Simulation summary

r²SCAN+rVV10 predicts that the reaction Ru(EtCp)2 → C14H17Ru* + H* (by C-H scission, with the H going to the surface's N; Ru(EtCp)2 = bis(ethylcyclopentadienyl)ruthenium) on clean c-TaN(100), distorted (1.54 nm² periodic slab model) (remark: a structure isn't fully relaxed; the ideal slab's distortion is peculiar to this cell) has a Bader net atomic charge of the reacting Ta at the saddle point of 1.82 e, a Bader net atomic charge of the reacting N at the saddle point of -1.73 e, a Bader net atomic charge of the reacting C at the saddle point of -0.46 e and a Bader net atomic charge of the reacting H at the saddle point of 0.34 e.